monoclinic Ga<sub>2</sub>O<sub>3</sub>, (Ca<sub>Ga</sub> + Be<sub>Ga</sub>) complex, most stable configuration of each charge state by DD-r2SCAN (remark: not checked against measurements) => relaxation volume (charge -1, Fermi level at the valence band top) 5.0 Å³, relaxation volume (charge -1, Fermi level at the conduction band bottom) -2.2 Å³
amorphous SiOₓ with x = 1.5 (modelled as Si44O66), reaction Si-O + H2 → Si-H + H-O of one molecule with one Si-O bond, at one 1.66 Å bond picked for a low transition state, with the attacked Si bonded to 2 O and 2 Si, and the leaving O to 2 Si at an angle of 147° to the bond by r2SCAN on r2SCAN+rVV10 geometries (remark: the same calculation in r2SCAN+rVV10 missed its lab check on reaction energies; the glass is a bond-switching model) => reaction energy (from the free gas and the empty glass, negative if favourable) 1.09 eV
m-HfO<sub>2</sub>, (W<sub>Hf</sub> + Al<sub>Hf</sub>) complex, charge 0, spin 1/2, about C1 symmetry, nucleus: Al with 6 O at 1.85 to 2.18 Å, part of the defect, 3.8 Å from the atom with the most spin by r2SCAN on HSE06 geometries => quadrupole coupling eQVzz/h of ²⁷Al -4.05 MHz, net spin on the atom (in its Voronoi cell) 0.001 electrons
2H-AlN, W<sub>Al</sub> center, charge +1, spin 1, about C3v symmetry, nucleus: Al with 4 N at 1.89 to 1.91 Å, 3.26 Å from the atom with the most spin, mean of 3 alike by PBEsol on HSE06 geometries => net spin on the atom (in its Voronoi cell) 0.016 electrons
gaseous Co(CO)2(NO)(NMe3), name: dicarbonyl(nitrosyl)(trimethylamine)cobalt by ωB97X-D3(BJ) => zero-point energy 4.006 eV
cubic InP (F-43m, No. 216), (V<sub>P</sub> + N<sub>P</sub>) complex, charge 0, spin 1/2, about C1 symmetry, nucleus: In with 3 P at 2.58 to 2.66 Å and 1 In at 3.24 Å, 4.24 Å from the atom with the most spin by HSE06 (remark: this charge is never the stable one) => net spin on the atom (in its Voronoi cell) 0.078 electrons, net s spin on the atom (in its PAW sphere) 0.031 electrons, net p spin on the atom (in its PAW sphere) 0.035 electrons, net d spin on the atom (in its PAW sphere) 0.002 electrons
amorphous In-Ga-Zn oxide (In:Ga:Zn = 3:2:1), O atom (neighbours In at 2.11 Å (which has 6 O), In at 2.16 Å (6 O), Zn at 2.27 Å (5 O), In at 2.32 Å (6 O)), defect-free, quenched sample 3, 1 eV broadening, energy scale calibrated to ZnO's measured peak by LAK with a full core hole on r2SCAN geometries (remark: not checked against measurements; a learned potential made the glass) => peak cross-section of the O K-edge absorption (1st of 2 peaks) 1.08 Mb, peak cross-section of the O K-edge absorption (2nd of 2 peaks) 0.76 Mb
an O vacancy near the interface of amorphous Y2O3 on amorphous SiO2, 5.3 Å into the amorphous Y2O3 from interface 1, at a site bonded to 3 Y by HISS (remark: one site in one model; a lower structure may be missing; the same calculation in HSE06 missed its lab check) => effective correlation energy U (charge +1) 0.59 eV
the first transition state in the aqueous cleavage of the B-O bond of B(OH)2-OSi(OH)3 (a cluster model of borosilicate glass) by water, 2 further explicit waters, in pure water, associative path; at this point: B-O forms by ωB97M-V/SMD//B3LYP-D4 => B-O Wiberg bond order (bond to the leaving group) 0.89, intrinsic atomic orbital charge on the central B 0.93 e, intrinsic atomic orbital charge on the leaving O -0.88 e, B-O Wiberg bond order (forming bond) 0.32
Ru substituting for Cu at the coincidence interface of Al-terminated θ-CuAl<sub>2</sub>(001) with two sheets of graphene, area per solute 1.08 nm², commensurate at 3:20 surface cells, twist angle of 15°, in-plane strains of 3.5% and -0.4% in the graphene by r2SCAN+rVV10 (remark: not checked against measurements; an idealized interface, with no sites tried inside the graphene) => free-surface segregation energy from a substitutional site in bulk CuAl2 (negative if bound) (solute on the CuAl2 fracture surface) -0.24 eV
β-Si<sub>3</sub>N<sub>4</sub>(10-10) slab capped with 4.5 NH<sub>2</sub>/nm² and 4.5 NH/nm², etch step (*N)SiF3 + HF(g) → *NH + SiF4(g) (HF breaking the last Si-N back bond, with a neighbouring group of the surface as the proton's relay; once the site has reacted with 2 HF; the site also has a dative bond to *NH2), in-plane cell area of 1.32 nm² by HSE06-D3(BJ)//r2SCAN+rVV10 with a ωB97M-V cluster correction (remark: r2SCAN+rVV10 missed its lab check on barriers) => activation barrier (from the adsorbed state) 1.64 eV, transition-state energy (relative to the separated reactants) 0.86 eV, reverse barrier (from the adsorbed products) 1.58 eV, overall barrier (largest rise from any state to a later one, desorption included) 1.64 eV
hydroxylated monoclinic ZrO<sub>2</sub> (-111) facet with 4.5 μ-OH groups per nm², C atom (bonded to 2 H, N and C; one of 4 alike) of intact adsorbed Zr(NEtMe)4, coverage = 0.75/nm2 by r2SCAN ΔSCF on r2SCAN+rVV10 geometries (remark: not checked against measurements; a bond of the surface opens) => core-level C 1s binding-energy shift (relative to C bonded to 2 H, N and C in gaseous Zr(NEtMe)4) -0.91 eV, initial-state part of the C 1s shift (relative to C bonded to 2 H, N and C in gaseous Zr(NEtMe)4) 0.34 eV, final-state (screening) part of the C 1s shift (relative to C bonded to 2 H, N and C in gaseous Zr(NEtMe)4) -1.25 eV
α-quartz SiO<sub>2</sub> (P3<sub>2</sub>21, No. 154), (P<sub>Si</sub> + Hf<sub>Si</sub>) complex, charge 0, spin 1/2, about C1 symmetry, nucleus: Si with 4 O at 1.61 to 1.62 Å, 3.04 Å from the atom with the most spin by HSE06 (remark: this charge is never the stable one; the isotropic part lacks core polarization) => isotropic ²⁹Si hyperfine coupling a -34.7 MHz, axial ²⁹Si hyperfine coupling b (A∥ = a + 2b) -3.19 MHz
interstitial oxygen near the interface between SiO<sub>2</sub> and Si(111), 2.9 Å into the amorphous SiO2 from interface 1, bonded to 1 O + 1 Si at charge 0, bonded to 2 Si at charge -2, Fermi level at the VBM of Si, against O2 molecules by r²SCAN (remark: one site in one model; includes a wider rearrangement of the stack; not checked against measurements) => formation energy (charge -2) 0.83 eV
the reaction SiH3Cl* → SiH2Cl* + H* on Ni/Si-terminated NiSi(111) precovered with 2.6 PF3 per nm², 1.16 nm² cell by optB88-vdW//rev-vdW-DF2 (remark: the same calculation in rev-vdW-DF2 missed its lab check on clean surfaces' barriers; the clean surface's value is doubtful) => energy of the transition state less that on the clean surface, both relative to the gas 0.28 eV
HI adsorbed on Ru(0001) precovered with 1.3 dmpd per nm², 1.59 nm² cell, dmpd: 2,4-dimethylpentadienyl by rev-vdW-DF2 (remark: an adsorbed state may be short-lived) => net Bader charge on the adsorbate 0.00 e, work function change on adsorption -0.15 eV, highest harmonic wavenumber of the adsorbate 1451 cm-1